{"formula": "hydroxylated m-ZrO2(-111) slab with 4.5 bridge-bonded OH per nm² of surface", "case": "surface Zr atom (bonded to 6 O, and to C of the adsorbate; 1.6 Å below the adsorbate-free surface's top heavy atom) beside intact adsorbed Ru(EtCp)2, coverage 0.75 per nm²", "xc": "r2SCAN ΔSCF on r2SCAN+rVV10 geometries", "remark": "its lab check passed, but had no case like this; less sure for a transition metal in a compound", "XPS chemical shift of Zr 3d5/2 from the substrate component [eV]": -0.24, "ΔBE_initial(Zr 3d5/2) vs. substrate peak [eV]": -0.26, "final-state contribution to the Zr 3d5/2 core-level shift relative to the substrate peak [eV]": 0.02}